First-principles data

Task: estimate the HSE06+D3 result for C2As2F12N2Te4 (P21/c) (at 1 GPa).
Answer: computed smallest direct gap 2.161 eV

Task: estimate the EAM (force field) result for Au.
Answer: bulk modulus 167 GPa
In experiments on it, the bulk modulus is 167 GPa (fcc, 298 K).

Q: What does HSE06 hybrid DFT give for t-ZrO2 (+2.25% shear strain between [001] and [110]) (remark: doubtful)?
A: The hole mass (harmonic mean over directions) is 1.478 m_e.

Task: estimate the SOGGA11-X result for Rb3ClBr2 (P-3m1).
Answer: computed smallest direct gap 6.775 eV

Task: estimate the r2SCAN meta-GGA result for Ti5Pt (C2/m) (on the lattice of V5Pt).
Answer: density of states within about 0.2 eV of the Fermi level 1.393 states/eV per atom, shear modulus (Hill average) 36.55 GPa, Young's modulus (Hill average) 104.7 GPa, Poisson's ratio (Hill average) 0.433, longitudinal speed of sound in a polycrystal 5.867 km/s and transverse speed of sound in a polycrystal 2.021 km/s

Task: estimate the HISS result for Ag2CuIn2 (I4/mmm).
Answer: density of states within about 0.2 eV of the Fermi level 0.257 states/eV per atom

Q: What does HSE06 hybrid DFT give for YTlSeTe (P-6m2)?
A: The bulk modulus is 36 GPa.

Q: What does PET-MAD-S 1.6 (machine-learned potential) give for Zr2Ga3 (Cmcm) (remark: without LO-TO splitting)?
A: The top optical phonon is 311 cm⁻¹.

Task: estimate the DFT (PBEsol) result for La2NiZrO6 (R-3) (remark: not the ground state).
Answer: energy of formation -2.92 eV per atom

Q: What does HSE06 hybrid DFT give for Sr3Mg2P4 (C2/m)?
A: The computed band gap is 0.48 eV.

Task: estimate the vdW-DF2 result for Hf2V3Rh (R-3m) (+1% biaxial strain in the (0001) plane).
Answer: density of states within about 0.2 eV of the Fermi level 0.743 states/eV per atom

Task: estimate the r2SCAN meta-GGA result for Cs2SrClI3 (Immm) (remark: doubtful).
Answer: hole mass (harmonic mean over directions) 1.882 m_e